Calculated properties

When gaseous PO2(OH) (name: hydroxodioxophosphorus) is calculated with binary-encounter-Bethe (BEB) theory on G0W0 levels//ωB97X-D3(BJ) (remark: not checked against measurements), the total electron ionization cross section at 15 eV is 0.293 Å², the total electron ionization cross section at 20 eV is 1.58 Å², the total electron ionization cross section at 30 eV is 3.87 Å², the total electron ionization cross section at 50 eV is 6.20 Å², the total electron ionization cross section at 70 eV is 7.03 Å² and the total electron ionization cross section at 100 eV is 7.25 Å².

We ran binary-encounter-Bethe (BEB) theory on G0W0 levels//ωB97X-D3(BJ) on gaseous CoFCl2 (name: dichlorofluorocobalt) (remark: not checked against measurements) and found that its total electron ionization cross section at 15 eV is 0.860 Å², its total electron ionization cross section at 20 eV is 3.06 Å², its total electron ionization cross section at 30 eV is 6.27 Å², its total electron ionization cross section at 50 eV is 9.28 Å², its total electron ionization cross section at 70 eV is 10.2 Å² and its total electron ionization cross section at 100 eV is 10.3 Å².